## monoclinic SnGe2Si3N8 (space group Pm, No. 6), +2.4% isotropic strain within the (001) plane
GLLB-SC results
remark: doubtful
hole mass (harmonic mean over directions): 1.562 m_e

## trigonal ordered Ga0.5Al0.5N (space group P3m1, No. 156), -1% isotropic strain within the (0001) plane
PBE results
hole mass (harmonic mean over directions): 0.667 m_e
energy relative to the unstrained cell: 3.070 meV/atom
mean in-plane stress, positive in tension: -4.381 GPa

## tetragonal HfZr2SnS8 (space group I-4, No. 82), 4 GPa
PBE results
hole mass (harmonic mean over directions): 0.512 m_e

## CsRbMnH6 (space group F-43m)
PBEsol results
remark: doubtful
hole mass (harmonic mean over directions): 1.727 m_e

## monoclinic SiO2 (space group C2, No. 5)
PBE results
remark: doubtful
hole mass (harmonic mean over directions): 4.746 m_e

## monoclinic Sc2GaAlO6 (space group Cm, No. 8)
PBE results
remark: doubtful
hole mass (harmonic mean over directions): 2.529 m_e

## monoclinic CdZnSSe (space group Cm, No. 8), (010) plane strained biaxially by +3%, remaining dimensions unchanged
PBE results
hole mass (harmonic mean over directions): 0.265 m_e
energy relative to the unstrained cell: 15.57 meV/atom
mean in-plane stress, positive in tension: 3.381 GPa

## monoclinic W2Mo2Te5SSe2 (space group Cm, No. 8), +1.2% isotropic strain within the (100) plane
rVV10 results
hole mass (harmonic mean over directions): 1.197 m_e
energy relative to the unstrained cell: 3.441 meV/atom
mean in-plane stress, positive in tension: 1.855 GPa

## rhombohedral ordered Ga1.5Al0.5O3 (space group R3, No. 146)
PBE results
hole mass (harmonic mean over directions): 1.520 m_e

## orthorhombic Ag5NS4Cl2 (space group Amm2, No. 38)
PBE results
remark: doubtful
hole mass (harmonic mean over directions): 1.391 m_e

## orthorhombic K2SnAs2 (space group Ibam, No. 72)
PBEsol results
hole mass (harmonic mean over directions): 1.238 m_e

## monoclinic B4N3P (space group Cm, No. 8), +2.4% shear deformation between [010] and [100]
r2SCAN results
hole mass (harmonic mean over directions): 0.343 m_e
energy relative to the unstrained cell: 3.153 meV/atom
shear stress: 5.723 GPa

## tetragonal NaLaZr2O6 (space group I-42m, No. 121)
PBEsol results
hole mass (harmonic mean over directions): 1.201 m_e

## orthorhombic ordered Cd0.8Hg0.2Te (space group Imm2, No. 44), [100] axis strained by +1.5%, remaining dimensions unchanged
PBEsol results
remark: doubtful: the gap is so narrow that the bands may be inverted
hole mass (harmonic mean over directions): 0.094 m_e

## GeSnO4 (space group P-6m2)
PBEsol results
remark: doubtful
hole mass (harmonic mean over directions): 4.913 m_e

## hexagonal KNaBeF4 (space group P6_3, No. 173)
MS2 results
remark: doubtful
hole mass (harmonic mean over directions): 5.790 m_e